DFT results

IrAsS [Pca21] was studied in DFT-r2SCAN (remark: signs depend on the cell's orientation), where its electro-optic tensor element r33 equals 0.26 pm/V, its electro-optic tensor element r23 equals 0.16 pm/V, its electro-optic tensor element r42 equals 0.10 pm/V, its electro-optic tensor element r13 equals 0.03 pm/V and its electro-optic tensor element r51 equals 0.01 pm/V.